[HSE06@PBE] chrysoberyl (BeAl2O4), +3.38% [001]/[100] shear strain: calculated band-gap energy = 7.93 eV; vs lab value: unstrained BeAl2O4 (Pnma): band gap 9.0 eV (approximate value)
[HSE06] GaAlPSb (Pmm2) (remark: doubtful: the step to a band edge, which was taken from another method's bands, may not hold here): calculated band-gap energy = 0.94 eV